When a complex of an Y-for-Ca substitution and a F vacancy in alpha-CaF₂ (in its lowest form at each charge) is calculated with DFT-r2SCAN (remark: not checked against measurements), the Ω_rel for q = +1 with E_F at the valence-band maximum is 0.7 Å³ and the relaxation volume of the defect with charge +1, electron chemical potential at the CBM is 11.5 Å³.